DFT results

With r2SCAN meta-GGA, we obtain for K2Zn2ZrS5 in Cmcm (elements: K and Zn) a ΔE for the lowest-energy K↔Zn site swap of 2.47 eV.